SiBCN (amorphous, 8 at% H, model formula Si28B24N54C8H10), reaction B-N + H2O → B-OH + H-N of one molecule with one B-N bond, at one 1.49 Å bond picked as typical, with the attacked B bonded to 2 N and 1 C, and the leaving N to 1 B and 2 Si at angles of 104° and 129° to the bond, before the molecule comes by r2SCAN+rVV10 (remark: the glass is a bond-switching model) -> q_Bader(attacked B) 2.17 e, Bader effective charge of the departing N atom -2.29 e